Simulation summary

With DFT (PBEsol), we obtain for Fe$_{5}$Co$_{2}$MnPtNi [Pm] a formation energy from the elements of 0.02 eV atom⁻¹.